Q: What does r2SCAN+rVV10 give for ordered GeSe0.5Te0.5 [P2_1/m, no. 11]?
A: The mean atomic volume is 25.7 Å^3/atom.

Q: What does CHGNet 0.3.0 (machine-learned potential) give for ZnN6 [C2, no. 5] (+1.6% biaxial strain in the (010) plane)?
A: The mean atomic volume is 15.6 Å^3/atom.

Task: estimate the HSE result for AgBGeS4 [I-4] (remark: doubtful).
Answer: hole effective mass m_h* harmonically averaged over directions 2.122 m_0

Q: What does HSE give for GaInPAs [Pmm2, no. 25] (at 0.5 GPa)?
A: The unit-cell edge length a is 4.054 Å, the length of lattice vector b is 4.079 Å, the length of lattice vector c is 5.805 Å, the crystal density is 5.025 g/cc, the mean NN distance is 2.453 Å and the shortest center-to-vertex distance in the P coordination polyhedron is 2.406 Å.